compound, symmetry, system, theory, result
ordered Sn0.375Si0.125Ge0.5, Cm, ε_biax = +1% in the (001) plane, WC, E_strain 1.721 meV atom⁻¹; average in-plane stress (tensile positive) 0.969 GPa
CoAl, P2_13, "+1% [001] uniaxial strain, lateral dimensions fixed", EAM (force field), E_strain 0.332 meV atom⁻¹; uniaxial stress (tension positive) 0.969 GPa
RuPdNi2Ge4, Pm, ε_biax = -2.25% in the (001) plane, PET-OMat-S (machine-learned potential), E_strain 9.505 meV atom⁻¹; average in-plane stress (tensile positive) -4.662 GPa
HgMg2SeTe2, P3m1, +2.4% biaxial (0001) strain at constant perpendicular cell length, PBE+D3(BJ), E_strain 10.62 meV atom⁻¹; average in-plane stress (tensile positive) 2.138 GPa
Ba2HgZnO4, P4/mmm, +2% biaxial strain in the (001) plane, PBE, E_strain 6.172 meV atom⁻¹; average in-plane stress (tensile positive) 2.620 GPa
Ga2AlN3, Immm, +0.5% uniaxial strain along [001], CHGNet 0.3.0 (machine-learned potential), E_strain 0.108 meV atom⁻¹; uniaxial stress (tension positive) 0.783 GPa
zincblende Si0.5Ge0.5, -, ε_biax = +2.4% in the (110) plane, GFN1-xTB (tight binding), E_strain 11.83 meV atom⁻¹; average in-plane stress (tensile positive) 3.297 GPa
Cd5HgSe6, Cm, uniaxial strain ε = +1.2% along [100], SevenNet-l3i5+D3(BJ) (machine-learned potential), E_strain 0.455 meV atom⁻¹; uniaxial stress (tension positive) 0.426 GPa
PbCd5S2Se4, Cm, "+1.5% [010] uniaxial strain, lateral dimensions fixed", MACE-MPA-0 (machine-learned potential), E_strain 1.108 meV atom⁻¹; uniaxial stress (tension positive) 0.778 GPa
delta-MoN, P63mc, -1% biaxial strain in the (0001) plane, PET-OMat-S (machine-learned potential), E_strain 3.218 meV atom⁻¹; average in-plane stress (tensile positive) -5.051 GPa
Co3NiSi4, R3, +2% biaxial (11-20) strain at constant perpendicular cell length, PET-OMAD-S (machine-learned potential), E_strain 12.97 meV atom⁻¹; average in-plane stress (tensile positive) 9.251 GPa
CuAlO2, I-42d, ε_biax = +2.4% in the (001) plane, rigid-ion Morse (force field), E_strain 3.418 meV atom⁻¹; average in-plane stress (tensile positive) 2.292 GPa
ordered PtRuGe0.5Si1.5, Pm, ε_biax = +1.5% in the (001) plane, PBE, E_strain 5.832 meV atom⁻¹; average in-plane stress (tensile positive) 4.195 GPa
Pt4Pd, C2/m, +1% biaxial strain in the (001) plane, EAM (force field), E_strain 2.506 meV atom⁻¹; average in-plane stress (tensile positive) 2.621 GPa
ordered In0.75Al0.25N, R3m, ε_biax = +0.8% in the (0001) plane, PBE, E_strain 1.485 meV atom⁻¹; average in-plane stress (tensile positive) 2.138 GPa
ordered SnS0.125Te0.875, Pmmm, ε_biax = -2% in the (100) plane, PET-OMAD-S (machine-learned potential), E_strain 6.504 meV atom⁻¹; average in-plane stress (tensile positive) -1.752 GPa